IrSr3(041) slab (Cmcm) by vdW-DF-cx → electron work function 2.76 eV
L12 NbZn3(311) slab by r2SCAN+rVV10 → electron work function 4.09 eV
Ta2VIr (Fm-3m), (331) surface by r2SCAN meta-GGA → electron work function 4.19 eV
Pd3Hg (I4/mmm), (111) surface by r2SCAN meta-GGA → electron work function 4.80 eV
CHf5Sb3(21-30) slab (P6_3/mcm) by r2SCAN meta-GGA → electron work function 4.12 eV
O6Sc3Zr(30-1) slab (P2_1/m) by r2SCAN+rVV10 → electron work function 3.37 eV
CuPdSr(013) slab (Imma) by r2SCAN meta-GGA → electron work function 2.72 eV
Al4CaIrSi2(102) slab (P4/mmm) by r2SCAN meta-GGA → electron work function 4.37 eV
Bi4K5(100) slab (C2/m) by r2SCAN+rVV10 → electron work function 2.16 eV
Zr5Pb2C3 (R-3m), (01-12) surface by r2SCAN meta-GGA → electron work function 3.58 eV
B2 LiPd(110) slab by r2SCAN meta-GGA → electron work function 3.90 eV
AuHf3N(130) slab (Cmcm) by r2SCAN meta-GGA → electron work function 3.90 eV